Compound & Symmetry & Case & Functional & Result \\
\hline
cubic Cu (copper) & No. 225 & decohesion at a (111) layer of selenium atoms substituting for copper, 1 Se per 4 primitive in-plane unit cells (planar density 4.52 × 10¹⁴ cm⁻²), electrically neutral cell, fracture plane between layers 2.06 Å apart, Se inside the crystal before fracture & r2SCAN & Se Bader charge -0.49 e; nearest Se–Cu separation 2.527 Å; out-of-plane expansion at the sheet 0.19 Å \\
2H-tungsten diselenide & - & tungsten divacancy, 2H polytype, at the measured lattice, charge 0, atom: Se with 2 W at 2.47 to 2.54 Å, 2.5 Å from the defect & r2SCAN & QTAIM atomic charge of Se in the ground state -0.52 e; shift in the QTAIM atomic charge of Se from its value in the defect-free crystal 0.02 e \\